Simulation summary

rev-vdW-DF2 gives AuCuO2 (P2_1/m) a formation energy of -0.34 eV per atom.
r²SCAN+D3(BJ)-ATM gives a 2D form of Br2S2Zr (P-1) (1 layer thick) a formation energy of -1.49 eV per atom.
DFT-LDA gives Ti5CN4 (I4/mmm) (remark: doubtful: it includes the strain energy of another functional's geometry) a formation energy of -2.13 eV per atom.
HSE06 hybrid DFT gives GaIn3Rh3 (R-3m) a formation energy of -0.59 eV per atom.
r²SCAN+D3(BJ) gives In4S7Se (Cm) a formation energy of -0.63 eV per atom.
optB88-vdW gives CdZn2STe2 (C222) (remark: doubtful: it includes the strain energy of another functional's geometry) a formation energy of -0.47 eV per atom.
DFT (PBEsol) gives Ag2GeMgO4 (I-4) a formation energy of -1.33 eV per atom.
vdW-DF-cx predicts that IrPZr (Pnma) (remark: doubtful: it includes the strain energy of another functional's geometry) has a formation energy of -1.22 eV per atom.
HSE06 hybrid DFT predicts that CuRh2Sc4Zn (R-3m) (remark: doubtful: it includes the strain energy of another functional's geometry) has a formation energy of -0.76 eV per atom.
rVV10 gives Hf3SnTe4 (I4mm) a formation energy of -0.38 eV per atom.
MACE-MPA-0 (machine-learned potential) gives Sn3GeC4 (P-43m) a formation energy of 0.67 eV per atom.
DFT (PBEsol) gives NaRhS2 (P-3m1) a formation energy of -0.83 eV per atom.
r²SCAN+SOC predicts that Ga4Nb2Ti (I4/mmm) (remark: doubtful: it includes the strain energy of another functional's geometry) has a formation energy of -0.37 eV per atom.
PET-OMat-S (machine-learned potential) predicts that Ca2Sr2Zn3 (R-3m) has a formation energy of -0.15 eV per atom.
DFT (PBEsol) gives Co5FeNi6 (Immm) a formation energy of -0.01 eV per atom.
PET-OMat-S (machine-learned potential) predicts that FeRu2Ni2Cu (C2) (remark: not the ground state) has a formation energy of 0.17 eV per atom.